Simulation summary

one CO2 molecule on free-standing monolayer h-BN with a 16-atom hole (four rings, fused as in pyrene) whose 10 rim atoms each carry one H, the relaxed defect's two sides differ, and one is called the upper | r²SCAN+rVV10 (remark: r2SCAN+rVV10 missed its lab check on the few such cases measured) | upper-side physisorption binding energy, negative if binding is favourable -0.235 eV | barrier to pass through the sheet from the upper-side physisorption well 0.067 eV
ZnSe, Zn-site vacancy, total magnetic moment 1 μB for q = -1 and 0 μB for q = -2 | HISS (remark: from an extrapolated curve; such barriers missed their lab check, and real ones can be far lower) | non-radiative electron-capture barrier by Marcus theory, starting from charge state -1 1.51 eV | classical barrier for hole capture at charge state -2 (configuration-coordinate diagram) 0.23 eV | activation barrier for capture of a hole at charge -2, Marcus model 0.12 eV
amorphous 1:4:1 indium-gallium-zinc oxide, O atom (of a hydroxyl; neighbours Ga at 1.93 Å (which has 4 O), Zn at 1.95 Å (4 O); H at 0.981 Å; 0.98 Å from the defect) at an O vacancy holding two H (charge +2; as one H on metal and a hydroxyl; the missing O was bonded to 2 Ga and 1 Zn; nearest metals Ga at 1.9 Å, Ga at 2.2 Å, Zn at 2.6 Å, Ga at 3.0 Å and Ga at 3.6 Å) | HSE06 on r²SCAN geometries (remark: such values missed their lab check; a learned potential made the glass; the sign means little, as η is near 1) | C_Q(¹⁷O) 5.75 MHz | EFG tensor asymmetry 0.93
a-HfO2 on monolayer WS2, O atom (bonded to 3 Hf at 2.00 to 2.18 Å; 2.4 Å from the defect's centre; 4.1 Å into the amorphous HfO2 from the interface) at an O vacancy (charge +1; spin moment 1 μB; 3.2 Å into the amorphous HfO2 from the interface) in a stack | HSE06 ΔSCF on HSE06+D3(BJ) geometries (remark: atoms' shifts narrowly missed their lab check; one small model of the interface; the mean of any spin-split line) | O 1s CLS vs. the same atom with the defect absent 0.47 eV
polar Pca2₁ phase of HfO2 with 3.12 cat.% Sc and 3.12 cat.% V, σ = 0, single SQS configuration, Hf30ScVO64 | PBEsol (remark: not checked against measurements) | mean electronic dielectric constant 5.29
bare WC(0001), ending in W, ordered monolayer of the thiol C6H6S (R-SH → RS* + ½ H2, R = phenyl) | rev-vdW-DF2 (remark: this kind of calculation missed its lab check; at one density or more, a ring has leant over, and binds through its carbons) | SAM packing density with the lowest energy per adsorbate (3.42 vs 3.9 vs 4.55) 3.90 molecules/nm²
(0001)-oriented wurtzite-phase ZnO, surface-hydroxylated to 5.6 bridging OH groups/nm², surface Zn atom (bonded to 4 O; 1.3 Å below the adsorbate-free surface's top heavy atom; one of 3 alike) beside intact adsorbed SiH2I2, adsorbed at a surface density of 0.92 × 10¹⁴ per cm² | r²SCAN ΔSCF on r²SCAN+rVV10 geometries (remark: its lab check passed, but had no case like this; the slab has an unscreened polarization field; the slab's own field lowers the top's lines by roughly 0.2 eV against the substrate's; its calibration, in a metal, may not carry over; at best metastable, as a reacted form is lower; a bond of the surface opens) | Zn 2p3/2 core-level binding energy (CLBE, from the surface's pre-adsorption vacuum level, aligned to one measured peak) 1024.65 eV
cyclo[C(CH3)(NCH3)N(CH3)Si] on the mixed Ni/Si-terminated (010) surface of NiSi (b < a < c setting) | r²SCAN+rVV10//rev-vdW-DF2 (remark: the same calculation in rev-vdW-DF2 missed its lab check; a bond is so stretched that an adsorbate may be little more than its pieces; some starts fell apart, so it may be short-lived) | E_f (vs. CH4(g), NH3(g), SiH4(g), H2(g)) 3.20 eV